- (100)-oriented Ca2SrBaSb2O surface (I4mm, tetragonal), 12.0 Å slab: MACE-MPA-0 (machine-learned potential) E_surf 0.75 J m⁻²
- (010)-oriented HgCu2SiS3Se surface (Cm, monoclinic), 11.6 Å slab: r2SCAN+D3(BJ) E_surf 0.69 J m⁻²